r²SCAN gives a (230)-oriented CrZn3N4 surface (Pmn21, No. 31) (no spin) a surface energy of 1.13 J/m2.
r²SCAN gives a (001)-oriented Ca3Li4Si2N6 surface (C2/m, No. 12) a surface energy of 1.16 J/m2.
r2SCAN+U gives a (10-14)-oriented V2Mg4O9 surface (P-3c1, No. 165) a surface energy of 0.96 J/m2.
r²SCAN predicts that the (010) surface of PbUO2(SeO3)2 (Pmc21) has a surface energy of 0.22 J/m2.
r²SCAN gives a (112)-oriented PdMgCa surface (Pnma, No. 62) a surface energy of 0.85 J/m2.
r²SCAN predicts that the (102) surface of CaY2O4 (Pnma) has a surface energy of 1.24 J/m2.
r²SCAN predicts that a (001)-oriented D022 Al3Ti surface (I4/mmm, No. 139) has a surface energy of 1.95 J/m2.
r²SCAN gives the (001) surface of BaCa2Ti2O7 (I4/mmm) a surface energy of 0.94 J/m2.
r²SCAN gives a (111)-oriented Hf2La2O7 pyrochlore surface a surface energy of 1.20 J/m2.
r²SCAN predicts that a (011)-oriented Al5Ni3Hf2 surface (Cmc21, No. 36) (no spin) has a surface energy of 2.04 J/m2.
r2SCAN+rVV10 predicts that a (110)-oriented ordered Mg0.25Zn0.75S surface (P-43m, No. 215) has a surface energy of 0.70 J/m2.
r²SCAN predicts that the (10-17) surface of Sc4HfN4 (R-3m) has a surface energy of 1.57 J/m2.
r²SCAN gives a (100)-oriented Mo2ThSi2C surface (P4/mmm, No. 123) a surface energy of 2.07 J/m2.
r²SCAN gives a (101)-oriented ordered Hf0.5Ti0.5O2 surface (P21212, No. 18) a surface energy of 1.24 J/m2.
r²SCAN gives a (10-13)-oriented Sc3Sb2S surface (P-3m1, No. 164) a surface energy of 0.67 J/m2.
r²SCAN predicts that the (110) surface of Hf2MoIn (Fm-3m) has a surface energy of 1.86 J/m2.